Simulation summary

crystal  symmetry  system  theory  remark  result
Mg2Ir5AlB2  P4/mbm  neutral Mg-on-Al antisite, 40-atom cell  DFT (r2SCAN)  -  electronic density of states near the Fermi level (within about 0.4 eV) 0.296 states/eV per atom
Ru4Ir4Co(100)  I4/mmm, #139  d_slab = 8.0 Å  hybrid DFT (HSE06)  doubtful  WF 4.33 eV
Sc2Zr2O7  C2/m  (010) surface, 4.4 Å film  hybrid DFT (HSE06)  -  valence band maximum below the vacuum level 6.99 eV
RhPd  P-3m1, #164  -  PET-OMat-S (machine-learned potential)  -  V/N 14.7 Å³/atom
WV2IrO8  Imm2, #44  In_V (site 2 of 2), 1/6 substitution  BLYP  doubtful: it includes the strain energy of another functional's geometry  ΔE_sub 3.61 eV
ZrCuSiP  P4/nmm, #129  Co_Cu, 1/8 substitution  DFT (r2SCAN)  doubtful  electronic density of states near the Fermi level (within about 0.4 eV) 0.265 states/eV per atom
Ca2MnI6  R-3, #148  two-dimensional (2D) nanosheet, 1L  rVV10  -  formation enthalpy -1.48 eV atom⁻¹
MgNd2Ni2(100)  P4/mbm, #127  d_slab = 3.7 Å  DFT (r2SCAN)  -  net magnetic moment μ 1.52 μB/atom
CsMnBiCl6  P312, #149  V_Cl (q = 0), 27-atom supercell  DFT (r2SCAN)  -  mean outward relaxation of the nearest neighbours around the defect 0.048 angstrom; largest atomic shift in the host crystal 0.453 angstrom
CaHf2Ir2  I4/mmm, #139  Sc_Hf, 1/10 substitution  r2SCAN+SOC  -  ΔE_sub 0.10 eV
SrZrCu10  Pmmm, #47  Zn_Cu (site 2 of 5), 1/20 substitution  DFT (r2SCAN)  -  lattice constant a 4.019 angstrom; lattice constant b 5.035 angstrom; lattice parameter c 8.740 angstrom; avg. dopant–NN distance (8 neighbors) 2.607 angstrom; volume change per atom 0.752 %
La2PdAl6  P-3m1, #164  -  PET-OMAD-S (machine-learned potential)  -  Voigt–Reuss–Hill shear modulus 43.77 GPa; Hill Young's modulus E_H 110.7 GPa; elastic constant C11 139.3 GPa; elastic constant C12 50.97 GPa; elastic constant C13 47.40 GPa; elastic constant C33 134.8 GPa
potarite (PdHg)  P4/mmm, #123  -  DFT (r2SCAN)  -  electronic density of states near the Fermi level (within about 0.4 eV) 0.284 states/eV per atom
CrAlF6(11-20)  R-3, #148  d_slab = 9.9 Å  DFT (LDA)  -  maximum local spin moment 2.936 μ_B
HgZnSe2  Pna21  (100) surface, 14.3 Å film  PBEsol+D3(BJ)  -  electron affinity χ 4.83 eV
dimagnesium tricarbide(010)  C2/m, #12  d_slab = 11.6 Å  hybrid DFT (HSE06)  -  mean distance to the closest neighbouring atom 1.684 angstrom; distance between the top and bottom atomic planes of the slab 9.500 angstrom; shortest nearest-neighbor distance 1.318 angstrom
ordered Ba0.5Ca0.5Y2O4  F-43m, #216  -  DFT-PBEsol  -  electron effective mass 0.45 m_e
Fe2Pd6Cu(100)  Fmmm, #69  d_slab = 5.8 Å  hybrid DFT (HSE06)  -  WF 4.65 eV
V4Cr  R-3m, #166  -  DFT-PBEsol  -  electronic density of states near the Fermi level (within about 0.2 eV) 1.367 states/eV per atom; Voigt–Reuss–Hill shear modulus 39.63 GPa; Hill Young's modulus E_H 111.9 GPa; elastic constant C11 257.7 GPa; elastic constant C12 188.2 GPa; elastic constant C13 186.1 GPa
CdAl4Sb4S(11-20)  R3m, #160  d_slab = 4.3 Å  mBEEF  -  valence band maximum below the vacuum level 5.68 eV
ordered PbSn4Se2.5Te2.5  P1, #1  Se_Te (q = 0) (site 1 of 5), 40-atom supercell  CAM-B3LYP  doubtful: the k-points may have missed a band edge, or a crossing of bands  calculated largest eigenvalue gap in the neighborhood of the Fermi level 3.293 eV; calculated gap between the highest occupied and lowest unoccupied levels 3.293 eV
Zn3Ta2O8  C2/c, #15  Sc_Zn (site 2 of 2), 1/6 substitution  DFT (r2SCAN)  -  total magnetic moment per cell 1 μ_B
Ti2PdZn(100)  I4/mmm, #139  d_slab = 7.7 Å  DFT-PBEsol  -  WF 4.02 eV
NaLaSe2  R-3m  (10-10) surface, 12.5 Å film  hybrid DFT (HSE06)  -  γ_surf 0.80 J m⁻²